O vacancy with 2 added H near the interface of Al₂O₃ on As-terminated In₀.₅Ga₀.₅As(001), 1.0 Å into amorphous Al₂O₃ from interface 1, the upper As-terminated In₀.₅Ga₀.₅As(001) face against Al₂O₃ by DFT (r2SCAN) (remark: one site in one model; a metastable level in HSE06; the glass itself may hold the carrier; includes a wider rearrangement of the stack; the same calculation in HSE06 missed its lab check) → Fermi level position above the In₀.₅Ga₀.₅As VBM where the stable charge state changes between -1 and -2 0.07 eV
aluminum arsenide (space group F-43m), Zn_Al at the Al core of the 30° Shockley partial dislocation, Burgers vector 1/6⟨112⟩, line along ⟨110⟩, glide plane (111), core structure: glide set, with its core atoms paired along the line, one defect per 16.1 Å of line by DFT (r2SCAN) (remark: not checked against measurements) → charge transition level ε(0/-1) in the bulk, relative to the VBM 0.10 eV
reaction HCOOH* → COOH* + H* on Rh(111) precovered with 1.3 hfac per nm², 1.57 nm² cell, hfac: hexafluoroacetylacetonate by RPBE//rev-vdW-DF2 (remark: any barrier to entering the layer is left out) → E_a,app (from the gas-phase reactant) 0.52 eV
bare, unpassivated (110) GaAs, Ru atom (bonded to 4 O, and to As of the surface) of intact adsorbed RuO4, at a coverage of 0.74/nm² by HSE06 ΔSCF on r2SCAN+rVV10 geometries (remark: not checked against measurements; partly dissociated, with a bond stretched by over 18%; a bond of the surface opens; less sure, as electrons probably drifted into a level that the hole pulls down; less sure for a transition metal in a compound) → Ru 3d5/2 core-level shift with respect to Ru bound to 4 O atoms in gaseous RuO₄ -7.41 eV
wurtzite-type ZnO containing Ge at 2.08% of cation sites and charge-balancing cation vacancies at 2.08% of cation sites, unstressed, disorder represented by a single Zn₄₆GeO₄₈ quasirandom cell by DFT-PBEsol (remark: the same calculation in HSE06 missed its lab check) → theoretical bandgap (counting any defect levels) 0.61 eV
α-Al₂O₃(0001) slab with a fluorinated surface holding 15.3 F per nm², ligand transfer F* + SiCl(CH3)3 → Cl* + SiF(CH3)3, which hands Cl to a top Al atom (originally bonded to 3 O and 3 F), in-plane supercell area: 1.37 nm2 by RPBE//r2SCAN+rVV10 (remark: not checked against measurements; a surface atom is also pulled from its site) → energy of the adsorbed products relative to the separated reactants, before desorption 1.45 eV
4H-SiC(0001) surface with each topmost Si atom terminated by one OH group, band of the bend of OH bonded to Si (5 modes per cell) at the reacting site after the step O-H* + MoO2Cl2 → O-MoO2Cl* + HCl, slab model with a cell area of 1.0 nm² by r2SCAN+rVV10 (remark: an idealized termination; the product may have lower forms) → min. harmonic freq. in the band 927 cm^-1, harmonic frequency ω of the band's highest-frequency mode 1000 cm^-1, harmonic wavenumber ν̃ probed by a surface-normal electric field 993 cm^-1, harmonic vibrational frequency (E ∥ surface) 980 cm^-1
bare, unpassivated (-111) surface of the monoclinic polymorph of HfO₂, Cl atom (in Cl3Ti; bonded to Ti, and to Hf of the surface) of the adsorbed product of the step TiCl3* → TiCl2* + Cl* (earlier: TiCl4 dissociates at its bond to Cl), at a coverage of 0.76/nm² by r2SCAN on r2SCAN+rVV10 geometries (remark: the product may have lower forms) → ground-state QTAIM charge of Cl -0.61 e, Bader charge of Cl with the core hole (hole charge included) 0.06 e, adsorbate's uptake of Bader electrons in response to core ionisation (overstates the charge transfer) 0.24